DFT results

| crystal | symmetry | theory | result |
|---|---|---|---|
| Cu2CdSnSe2Te2 | Fmm2 | BEEF-vdW | electronic DOS in a window of about ±0.4 eV centered on the Fermi energy 0.206 states/eV per atom |
| ZnPd2Mo | I4/mmm, No. 139 | r2SCAN | electronic DOS in a window of about ±0.4 eV centered on the Fermi energy 0.946 states/eV per atom; G_Hill 57.27 GPa; E_VRH 157.0 GPa; highest Gamma-point phonon wavenumber of the calculated cell 241.4 1/cm; νH 0.370 |